According to PBEsol, MgZn3S4 (P-43m) has a direction-averaged optical dielectric constant of 5.528, an orientationally averaged refractive index in the long-wavelength limit of 2.351 and a Δn (n$_e$ − n$_o$) of 0.000.

According to AK13, F1 Na2 Sb1 Sr1 (P4/mmm) has a direction-averaged optical dielectric constant of 5.479 and an orientationally averaged refractive index in the long-wavelength limit of 2.341.

According to r²SCAN, N8 Si5 Sn1 (Pm) has a direction-averaged optical dielectric constant of 4.290 and an orientationally averaged refractive index in the long-wavelength limit of 2.071.

According to PBEsol, Al2Te4Se (I4/m) (remark: doubtful) has a direction-averaged optical dielectric constant of 15.28 and an orientationally averaged refractive index in the long-wavelength limit of 3.909.

According to r2SCAN+D3(BJ)-ATM, Bi2 Lu1 Na1 O6 (R3) (remark: doubtful) has a direction-averaged optical dielectric constant of 5.965 and an orientationally averaged refractive index in the long-wavelength limit of 2.442.

At the r2SCAN+D3(BJ) level, Ag1 Al1 Mg2 S4 (I-42m) shows a direction-averaged optical dielectric constant of 4.458, an orientationally averaged refractive index in the long-wavelength limit of 2.111 and a Δn (n$_e$ − n$_o$) of -0.059.

At the AM05 level, Al2 B3 N5 (I-4m2) shows a direction-averaged optical dielectric constant of 4.780, an orientationally averaged refractive index in the long-wavelength limit of 2.186 and a Δn (n$_e$ − n$_o$) of -0.022.

According to PBEsol, Se1 Te4 Zn5 (R3m) (remark: doubtful) has a direction-averaged optical dielectric constant of 8.942, an isotropic average of the lattice thermal conductivity tensor at room temperature of 10.42 W/m·K, a 300 K lattice thermal conductivity (LTC) transverse to the c axis of 10.94 W/m·K, a phonon thermal conductivity along the c-axis at room temperature of 9.393 W/m·K, an orientation-averaged phonon thermal conductivity at room temperature for isotopically pure material of 10.78 W/m·K and an orientationally averaged refractive index in the long-wavelength limit of 2.990.

At the r²SCAN level, CsO (Cmce) shows a direction-averaged optical dielectric constant of 3.034 and an orientationally averaged refractive index in the long-wavelength limit of 1.742.

According to BLYP, NaLiCdI4 (P2/m) has a direction-averaged optical dielectric constant of 4.099 and an orientationally averaged refractive index in the long-wavelength limit of 2.025.

At the r²SCAN level, CsK2Ac3Te6 (C2/m) shows a direction-averaged optical dielectric constant of 5.081 and an orientationally averaged refractive index in the long-wavelength limit of 2.254.

At the r2SCAN+D3(BJ)-ATM level, Ag1 Br3 Na2 (I4/mmm) shows a direction-averaged optical dielectric constant of 3.458, an orientationally averaged refractive index in the long-wavelength limit of 1.859 and a Δn (n$_e$ − n$_o$) of -0.043.

According to PBEsol, ZrSnO4 (C2/c) has a direction-averaged optical dielectric constant of 5.222 and an orientationally averaged refractive index in the long-wavelength limit of 2.285.

According to r²SCAN, Al3 In1 Sb4 (I-42m) (+2% (100) biaxial strain) (remark: doubtful) has a direction-averaged optical dielectric constant of 11.38 and an orientationally averaged refractive index in the long-wavelength limit of 3.373.

According to PBEsol, As1 Rh1 Te1 (P2$_1$3) (remark: doubtful) has a direction-averaged optical dielectric constant of 25.05 and an orientationally averaged refractive index in the long-wavelength limit of 5.005.

At the r²SCAN level, Ge2 Mg2 P1 Sb3 (C2) (remark: doubtful) shows a direction-averaged optical dielectric constant of 12.34 and an orientationally averaged refractive index in the long-wavelength limit of 3.513.

At the PBEsol level, NaInS2 (P-3m1) shows a direction-averaged optical dielectric constant of 6.077, an orientationally averaged refractive index in the long-wavelength limit of 2.465 and a Δn (n$_e$ − n$_o$) of -0.358.

According to PBEsol, Cd3 Mg1 S2 Se2 (R3m) (remark: doubtful) has a direction-averaged optical dielectric constant of 6.311 and an orientationally averaged refractive index in the long-wavelength limit of 2.512.

According to r²SCAN, Au1 Rb1 S1 (Cmcm) has a direction-averaged optical dielectric constant of 4.153 and an orientationally averaged refractive index in the long-wavelength limit of 2.038.

According to r2SCAN+D3(BJ), Al3 Ga1 N5 Y1 (Imm2) (+1% (100) biaxial strain) has a direction-averaged optical dielectric constant of 5.193 and an orientationally averaged refractive index in the long-wavelength limit of 2.279.

According to PBEsol, Cu3 K2 P2 Rb1 (R-3m) (remark: doubtful) has a direction-averaged optical dielectric constant of 7.649 and an orientationally averaged refractive index in the long-wavelength limit of 2.766.

At the PBEsol level, Rb3NaCuI5 (Imm2) shows a direction-averaged optical dielectric constant of 3.804 and an orientationally averaged refractive index in the long-wavelength limit of 1.950.

At the PBEsol level, Ag1 Cl4 Cs2 I2 Li3 (P1) shows a direction-averaged optical dielectric constant of 2.979 and an orientationally averaged refractive index in the long-wavelength limit of 1.726.

According to N12, Ca1 F6 Pb2 (Immm) (using the SrPb$_2$F$_6$ cell parameters) has a direction-averaged optical dielectric constant of 2.791 and an orientationally averaged refractive index in the long-wavelength limit of 1.671.

At the AK13 level, Ag1 Cl4 In1 (I-4) shows a direction-averaged optical dielectric constant of 2.544, an orientationally averaged refractive index in the long-wavelength limit of 1.595 and a Δn (n$_e$ − n$_o$) of 0.046.

At the SOGGA11 level, Br1 Te1 Y1 (Pmmn) shows a direction-averaged optical dielectric constant of 5.359 and an orientationally averaged refractive index in the long-wavelength limit of 2.315.

According to PBEsol, Ga1 I5 K4 (I4) has a direction-averaged optical dielectric constant of 3.576, an orientationally averaged refractive index in the long-wavelength limit of 1.891 and a Δn (n$_e$ − n$_o$) of 0.025.

At the PBEsol level, Bi3 Br2 Ca6 I1 (C2/m) (remark: doubtful) shows a direction-averaged optical dielectric constant of 7.985 and an orientationally averaged refractive index in the long-wavelength limit of 2.826.

According to PBEsol, Br1 H1 Na2 O1 (P2$_1$/m) has a direction-averaged optical dielectric constant of 2.770 and an orientationally averaged refractive index in the long-wavelength limit of 1.664.

At the r2SCAN+D3(BJ) level, AcSBr (P4/nmm) shows a direction-averaged optical dielectric constant of 4.418, an orientationally averaged refractive index in the long-wavelength limit of 2.102 and a Δn (n$_e$ − n$_o$) of -0.087.

According to r2SCAN+D4, Ga4P3As (P3m1) (+1% biaxial strain in the (11-20) plane, other dimensions held) has a direction-averaged optical dielectric constant of 9.716 and an orientationally averaged refractive index in the long-wavelength limit of 3.117.

According to PBEsol, Li1 Rb1 Se2 Zn1 (I-4m2) has a direction-averaged optical dielectric constant of 5.266, an orientationally averaged refractive index in the long-wavelength limit of 2.295 and a Δn (n$_e$ − n$_o$) of -0.182.